formula	space group	method	remark	mixing energy relative to Al4NPAs2 and In4NPAs2 in the Amm2 structure [meV per atom]
InAl3NPAs2	Amm2, No. 38	DFT-r2SCAN	doubtful: the cell and its end members may not have kept one structure	64.62
In2Al2NPAs2	Amm2, No. 38	DFT-r2SCAN	-	-13.47